First-principles data

TASK on r2SCAN geometries run on ZnTe (F-43m) with Br replacing 1.56% of the Te atoms (2.8×10²⁰ cm⁻³), without spin-orbit coupling, r2SCAN+rVV10 cell size and shape kept as before doping, periodically spaced neutral dopants (remark: the same calculation in HSE06 missed its lab check; the sampled k-points may miss some valleys) finished: electron effective mass from the plasma frequency = 0.254 m0, unscreened Drude plasma energy = 1.23 eV